DFT results

1. CaF$_2$ (calcium fluoride) (Fm-3m, cubic), +3% biaxial strain in the (110) plane, other dimensions held: MACE-MPA-0 (machine-learned potential) energy difference ΔE with respect to the unstrained lattice 12.00 meV atom⁻¹, mean in-plane stress (negative in compression) 4.266 GPa
2. MoRu6 (C2/m), -0.8% biaxial strain in the (001) plane: GFN1-xTB (tight binding) energy difference ΔE with respect to the unstrained lattice 1.824 meV atom⁻¹, mean in-plane stress (negative in compression) -2.309 GPa
3. CdSnO$_2$ (Pmn2$_1$, orthorhombic), -0.75% uniaxial strain along [010]: r2SCAN+rVV10 energy difference ΔE with respect to the unstrained lattice 0.195 meV atom⁻¹, uniaxial stress (tension positive) -0.312 GPa
4. MgCdZn2O4 (R3m), +2% uniaxial strain along [0001], other dimensions held: r²SCAN energy difference ΔE with respect to the unstrained lattice 3.612 meV atom⁻¹, uniaxial stress (tension positive) 4.623 GPa
5. HgCl$_2$ (mercury(II) chloride) (Pnma, orthorhombic), +4.5% biaxial strain in the (100) plane, other dimensions held: rev-vdW-DF2 energy difference ΔE with respect to the unstrained lattice 8.251 meV atom⁻¹
6. SrNb$_2$O$_6$ (strontium metaniobate) (P-31m, trigonal), -0.8% biaxial strain in the (0001) plane: PBEsol energy difference ΔE with respect to the unstrained lattice 1.847 meV atom⁻¹, mean in-plane stress (negative in compression) -2.428 GPa
7. Nb2Co3Al (P4/mmm), +1.5% biaxial strain in the (110) plane: MACE-MPA-0 (machine-learned potential) energy difference ΔE with respect to the unstrained lattice 5.484 meV atom⁻¹, mean in-plane stress (negative in compression) 4.190 GPa
8. LaAg$_2$O$_4$ (I4$_1$/a, tetragonal), -1.5% biaxial strain in the (001) plane: PET-MAD-S 1.6+D3(BJ) (machine-learned potential) energy difference ΔE with respect to the unstrained lattice 3.238 meV atom⁻¹, mean in-plane stress (negative in compression) -2.595 GPa
9. Y$_2$Pt (Pnma, orthorhombic), +1% biaxial strain in the (100) plane: PET-MAD-S 1.6 (machine-learned potential) energy difference ΔE with respect to the unstrained lattice 1.684 meV atom⁻¹, mean in-plane stress (negative in compression) 1.077 GPa
10. Sr$_2$NbN$_3$ (C2/c, monoclinic), +2% biaxial strain in the (001) plane: SevenNet-0+D3(BJ) (machine-learned potential) energy difference ΔE with respect to the unstrained lattice 5.144 meV atom⁻¹, mean in-plane stress (negative in compression) 2.292 GPa
11. Ti4CoCu8Al3 (P4/mmm), +1.6% biaxial strain in the (001) plane, other dimensions held: r²SCAN (remark: doubtful) energy difference ΔE with respect to the unstrained lattice 6.176 meV atom⁻¹, mean in-plane stress (negative in compression) 4.432 GPa
12. InAl3N4 (Pm), +3% biaxial strain in the (001) plane, other dimensions held: MACE-MPA-0+D3(BJ) (machine-learned potential) energy difference ΔE with respect to the unstrained lattice 26.27 meV atom⁻¹, mean in-plane stress (negative in compression) 11.48 GPa